Calculated properties

According to LAK on r2SCAN geometries, an In atom (bonded to 4 O; 3.39 Å from the defect) at interstitial H (charge -1; as H on metal; nearest metals Zn at 1.7 Å, In at 1.8 Å, Zn at 2.9 Å, In at 3.2 Å and Ga at 3.3 Å) in low-density amorphous structure of InGaZnO₄ at 4.75 grams per cubic centimetre (remark: such values missed their lab check, which had only other elements; a learned potential made the glass; usually not the lowest form at this charge; the sign means little, as η is near 1) has a quadrupole coupling C_Q of ¹¹⁵In of 217 MHz. According to r2SCAN meta-GGA, an In atom (bonded to 6 O at 2.10 to 2.25 Å) in amorphous In-Ga-Zn oxide (In:Ga:Zn = 5:1:6) (defect-free, quenched sample 1) (remark: such values missed their lab check, which had only other elements; a learned potential made the glass) has a quadrupole coupling C_Q of ¹¹⁵In of 87 MHz and a field-gradient asymmetry η of 0.89. According to HSE06 on r2SCAN geometries, an In atom (bonded to 5 O at 2.09 to 2.21 Å) in amorphous In-Ga-Zn oxide (In:Ga:Zn = 5:1:3) (defect-free, quenched sample 1) (remark: such values missed their lab check, which had only other elements; a learned potential made the glass) has a quadrupole coupling C_Q of ¹¹⁵In of 263 MHz. According to LAK on r2SCAN geometries, an In atom (bonded to 6 O at 2.06 to 2.39 Å) in a-In–Ga–Zn–O with cation ratio In:Ga:Zn = 4:1:1 (defect-free, melt-quenched sample 2) (remark: such values missed their lab check, which had only other elements; a learned potential made the glass) has a quadrupole coupling C_Q of ¹¹⁵In of -169 MHz. According to HSE06 on r2SCAN geometries, an In atom (bonded to 5 O at 2.10 to 2.23 Å) in amorphous In-Zn oxide (In:Zn = 1:5) (defect-free, quenched sample 2) (remark: such values missed their lab check, which had only other elements; a learned potential made the glass) has a quadrupole coupling C_Q of ¹¹⁵In of 177 MHz. At the r2SCAN meta-GGA level, an In atom (bonded to 5 O; 2.42 Å from the defect) at interstitial H (charge -1; as a hydroxyl; nearest metals In at 2.2 Å, In at 2.4 Å, In at 2.5 Å, In at 3.0 Å and In at 3.4 Å) in amorphous In2O3 (remark: such values missed their lab check, which had only other elements; a learned potential made the glass; it may ionize in a larger cell; metals trap two of the electrons, and in HSE06 such forms are almost never as stable as charge +1) shows a quadrupole coupling C_Q of ¹¹⁵In of -246 MHz and a field-gradient asymmetry η of 0.66.